Calculated properties

* tetragonal Al3CuPt2 [P4/mmm]: r2SCAN meta-GGA V/N 13.9 A^3/atom
* stannite ZnCu2SiSe4, neutral missing Si atom, 32-atom cell: HSE06 hybrid DFT (remark: doubtful: the run may have ended in a false, metastable or unconverged electronic or spin state) computed maximum gap around the Fermi energy 1.312 eV, computed HOMO-LUMO energy gap ΔE_HL 0.000 eV; vs experiment: undoped ZnCu2SiSe4 (orthorhombic, wurtzite-derived, Pmn21): band gap 2.2 eV
* orthorhombic YFBr2 [Immm], nanosheet, 3 layers: rev-vdW-DF2 EA 4.05 eV
* orthorhombic PbCa10Sb5 [Amm2], middle pair: DFT (PBEsol) binding energy E_b of the defect pair (negative for attraction) -0.002 eV
* tetragonal Pt2CoCr [P4/mmm]: HISS electronic density of states near the Fermi level (within about 0.4 eV) 0.463 states/eV per atom, spin polarization near the Fermi level 27.13 %, largest atomic spin magnetic moment 3.614 μB
* CrNb4Si3, film with its surfaces parallel to the (101) planes, about 9 Å thick: r2SCAN meta-GGA electronic density of states near the Fermi level (within about 0.2 eV) 0.605 states/eV per atom
* YZn2Sn2 [Cmcm]: PET-OMat-S (machine-learned potential) V/N 21.7 A^3/atom
* tetragonal GaZn2AgS4 [I-42m]: PET-MAD-S 1.6 (machine-learned potential) ΔH_f -0.83 eV per atom
* (001)-oriented tetragonal NbZr4C4 surface [I4/m], 7.0 Å film: DFT (PBEsol) surface energy γ 1.83 J m-2
* orthorhombic Zn6S5Se [C222], neutral missing S atom (site 3 of 3), 24-atom cell, from the pure elements: r2SCAN meta-GGA defect formation enthalpy ΔH_f 4.03 eV
* orthorhombic ordered Cs0.5Rb0.5LiCdTe2 [C222]: PET-OMat-S (machine-learned potential) K_0 17 GPa
* orthorhombic Al2GaSc3P6 [C222]: r2SCAN meta-GGA computed bandgap energy 0.24 eV
* Y2NiSi2 [C2/m]: HSE03 computed bandgap energy 0.00 eV
* tetragonal Zn2Pd3Ti [P4/mmm]: HSE03 electronic density of states near the Fermi level (within about 0.2 eV) 0.302 states/eV per atom, spin polarization near the Fermi level 26.71 %, largest atomic spin magnetic moment 0.761 μB
* tetragonal Hf3Si2 [P4/mbm], neutral missing Hf atom (6-fold site), 30-atom cell, Hf-rich: HSE06 hybrid DFT (remark: doubtful: it includes the strain energy of another functional's geometry) defect formation enthalpy ΔH_f 4.27 eV
* MnAsSe, film with its surfaces parallel to the (001) planes, about 8 Å thick (on the ordered crystal's own axes), with Bi for the outermost As: v2-sregTM (remark: doubtful) largest atomic spin magnetic moment 3.278 μB